At the HSE level, Sr3CaGa2 (P4/mmm) shows a N(E) within ~0.2 eV of EF of 0.547 states/eV per atom, a shear modulus (VRH average) of 16.06 GPa, an isotropic Young's modulus in the Voigt–Reuss–Hill (VRH) scheme of 38.40 GPa, an elastic stiffness constant C11 of 40.06 GPa, an elastic stiffness constant C12 of 14.05 GPa and an elastic stiffness constant C13 of 14.14 GPa.
According to AM05, hexagonal Zr4B2TeSe (P-6m2, no. 187) (same cell size and shape as Zr4C2TeSe) has a N(E) within ~0.2 eV of EF of 0.514 states/eV per atom.
According to LDA, MoRu3Co2 (P-6m2) has a N(E) within ~0.2 eV of EF of 1.177 states/eV per atom, a spin polarisation near the Fermi level of 0.74 % and a maximum site-projected spin moment of 1.030 Bohr magnetons.
At the rev-vdW-DF2 level, hexagonal HfNbCSn (P-6m2, no. 187) shows a N(E) within ~0.2 eV of EF of 0.584 states/eV per atom.
At the vdW-DF3-opt2 level, hexagonal AgIn2 (P6_3/mmc, no. 194) shows a N(E) within ~0.2 eV of EF of 0.354 states/eV per atom.
At the AM05 level, MgIn3 (Pm-3m) shows a N(E) within ~0.2 eV of EF of 0.396 states/eV per atom.
According to rVV10, VSn2S6 (R-3) (on the lattice of ZrSn2S6) has a N(E) within ~0.2 eV of EF of 0.482 states/eV per atom.
At the r2SCAN+rVV10 level, cubic HfCo2In (Fm-3m, no. 225) shows a N(E) within ~0.2 eV of EF of 0.439 states/eV per atom, a mean Fermi velocity ⟨vF⟩ of 4.020 10⁵ m/s, a spin polarisation near the Fermi level of 24.95 % and a maximum site-projected spin moment of 0.867 Bohr magnetons.
According to r²SCAN, trigonal WHfNbO6 (P312, no. 149) (same cell size and shape as WHfTiO6) has a N(E) within ~0.2 eV of EF of 0.775 states/eV per atom.
According to HSE, rhombohedral In5N4P (R3m, no. 160) (5 GPa) has a N(E) within ~0.2 eV of EF of 0.058 states/eV per atom.
As measured, unstrained CrS (monoclinic, C2/c) has an ordered moment of 3.4 μB (for Cr, neutron diffraction). At the r²SCAN level, NiAs-type CrS (P63/mmc) (on the lattice of NbS) shows a N(E) within ~0.2 eV of EF of 0.492 states/eV per atom, a mean Fermi velocity ⟨vF⟩ of 3.161 10⁵ m/s, a spin polarisation near the Fermi level of 40.03 % and a maximum site-projected spin moment of 3.631 Bohr magnetons.
According to GGA-PBEsol, cubic BaSrFe2C6 (Fm-3m, no. 225) (same cell size and shape as BaSrFe2O6) has a N(E) within ~0.2 eV of EF of 0.911 states/eV per atom, a spin polarisation near the Fermi level of 19.44 % and a maximum site-projected spin moment of 0.790 Bohr magnetons.
At the LDA level, cubic ZnScIrPt (F-43m, no. 216) shows a N(E) within ~0.2 eV of EF of 0.308 states/eV per atom and a mean Fermi velocity ⟨vF⟩ of 4.177 10⁵ m/s.
At the LAK level, tetragonal Pt2Ge (I4/mmm, no. 139) shows a N(E) within ~0.2 eV of EF of 0.256 states/eV per atom and a mean Fermi velocity ⟨vF⟩ of 10.87 10⁵ m/s.
At the GGA-PBEsol level, tetragonal Hf3Si2 (P4/mbm, no. 127) (-1% isotropic strain within the (110) plane) shows a N(E) within ~0.2 eV of EF of 0.691 states/eV per atom, a strain-induced change in total energy of 3.103 meV atom⁻¹ and an average in-plane normal stress (+ tensile, − compressive) of -2.855 GPa.
At the GGA-PBEsol level, cubic Hf3ZrCN3 (Pm-3m, no. 221) shows a N(E) within ~0.2 eV of EF of 0.275 states/eV per atom, a shear modulus (VRH average) of 179.8 GPa, an isotropic Young's modulus in the Voigt–Reuss–Hill (VRH) scheme of 442.4 GPa, an elastic stiffness constant C11 of 585.6 GPa, an elastic stiffness constant C12 of 117.3 GPa and an elastic stiffness constant C44 of 150.5 GPa.
According to r²SCAN, rock-salt TaC (+3% uniaxial deformation along [111], cell otherwise fixed) has a N(E) within ~0.2 eV of EF of 0.310 states/eV per atom, a mean Fermi velocity ⟨vF⟩ of 9.667 10⁵ m/s, a strain-induced change in total energy of 17.11 meV atom⁻¹ and a stress along the uniaxial loading direction (positive for tension) of 16.30 GPa.
At the OFR2 level, monoclinic W2NbMo5 (C2/m, no. 12) shows a N(E) within ~0.2 eV of EF of 0.528 states/eV per atom.
According to LDA, hexagonal Cu3Sn (P6_3/mmc, no. 194) (+1.5% isotropic strain within the (11-20) plane) (remark: doubtful) has a N(E) within ~0.2 eV of EF of 0.277 states/eV per atom.
According to r²SCAN, tetragonal RuRhGa2 (P4/mmm, no. 123) (same cell size and shape as RuRhAl2) has a N(E) within ~0.2 eV of EF of 0.286 states/eV per atom and a mean Fermi velocity ⟨vF⟩ of 7.407 10⁵ m/s.
At the GGA-PBEsol level, orthorhombic Nb2Pd (Fmmm, no. 69) (+1% (100) biaxial strain, out-of-plane dimension fixed) shows a N(E) within ~0.2 eV of EF of 0.731 states/eV per atom, a mean Fermi velocity ⟨vF⟩ of 4.988 10⁵ m/s, a strain-induced change in total energy of 4.334 meV atom⁻¹ and an average in-plane normal stress (+ tensile, − compressive) of 4.113 GPa.
At the r²SCAN level, tetragonal W2Ru3Al (P4/mmm, no. 123) (same cell size and shape as Ti2Ru3Al) shows a N(E) within ~0.2 eV of EF of 0.997 states/eV per atom, an isotropically averaged Drude plasma energy of 5.273 eV, a free-carrier plasma energy in the ab plane of 6.064 eV, an ωp ∥ c of 3.139 eV, a mean ρ0 × λ over crystal directions of 8.020 10⁻¹⁶ Ω m² and a (ρλ)_ab of 6.426 10⁻¹⁶ Ω m².
According to rev-vdW-DF2, hexagonal Zr3RuAl3Sn2 (P-62m, no. 189) has a N(E) within ~0.2 eV of EF of 0.624 states/eV per atom.
At the r2SCAN+rVV10 level, V3Fe (Pm-3n) shows a N(E) within ~0.2 eV of EF of 0.752 states/eV per atom.
At the LDA level, orthorhombic ordered Sn0.5Si2.5C (Amm2, no. 38) shows a N(E) within ~0.2 eV of EF of 0.230 states/eV per atom.
At the PBEsol+SOC level, tetragonal GdFe2Si2 (I4/mmm, no. 139) shows a N(E) within ~0.2 eV of EF of 0.924 states/eV per atom, a maximum site-projected spin moment of 6.768 Bohr magnetons and a largest orbital moment magnitude on any atom of 0.021 Bohr magnetons.
According to LDA+SOC, rhombohedral CoPdNi2 (R3m, no. 160) (+2.4% isotropic strain within the (0001) plane) has a N(E) within ~0.2 eV of EF of 1.367 states/eV per atom, a maximum site-projected spin moment of 1.761 Bohr magnetons and a largest orbital moment magnitude on any atom of 0.095 Bohr magnetons.
At the LDA level, tetragonal ZrNbSe4 (I-4m2, no. 119) (-1.5% uniaxial deformation along [001], cell otherwise fixed) shows a N(E) within ~0.2 eV of EF of 0.365 states/eV per atom, a strain-induced change in total energy of 1.340 meV atom⁻¹ and a stress along the uniaxial loading direction (positive for tension) of -1.232 GPa.
According to HSE, tetragonal Sr2NiAuN (P4/mmm, no. 123) has a N(E) within ~0.2 eV of EF of 0.351 states/eV per atom.
According to PBEsol+U, cubic Nd3SrN (Pm-3m, no. 221) has a N(E) within ~0.2 eV of EF of 1.126 states/eV per atom, a spin polarisation near the Fermi level of -20.36 % and a maximum site-projected spin moment of 3.034 Bohr magnetons.
According to HSE, rhombohedral BaSrPdGa (R3m, no. 160) has a N(E) within ~0.2 eV of EF of 0.839 states/eV per atom, a mean Fermi velocity ⟨vF⟩ of 3.952 10⁵ m/s, a shear modulus (VRH average) of 3.88 GPa, an isotropic Young's modulus in the Voigt–Reuss–Hill (VRH) scheme of 10.88 GPa, an elastic stiffness constant C11 of 35.95 GPa and an elastic stiffness constant C12 of 28.44 GPa.
At the HSE12s level, triclinic CuNb2S5O (P1, no. 1) (+3% strain applied along the [010] axis) shows a N(E) within ~0.2 eV of EF of 0.217 states/eV per atom, a strain-induced change in total energy of 2.988 meV atom⁻¹ and a stress along the uniaxial loading direction (positive for tension) of 1.519 GPa.